formula	symmetry	case	theory	result
Ti5CN4	I4/m	at the lattice parameters of Hf5CN4	DFT (LDA)	DOS near E_F (about ±0.2 eV) 0.465 states/eV per atom
Ga2BP3	Imm2	(001) biaxial strain, ε = -1.5%	DFT-PBEsol	unit-cell parameter a 3.535 angstrom; unit-cell edge length b 10.69 angstrom; lattice constant c 5.255 angstrom; density ρ 4.068 g/cc; nearest-neighbor distance averaged over all atoms 2.092 angstrom; shortest Ga nearest-neighbour distance 2.305 angstrom
Li7Ag2N3 (lithium silver nitride)	R-3m	-	DFT (LDA)	ΔE_f -0.38 eV/atom
GeSiO4	P21/c	uniaxial strain ∥ [001]: +1.5%	DFT (LDA)	harmonic mean of the directional hole effective masses 1.304 m_e